Cd₄SSe₂Te (space group P3m1), +1% isotropic strain within the (0001) plane | r2SCAN meta-GGA | strain normal to the (0001) plane -0.889 %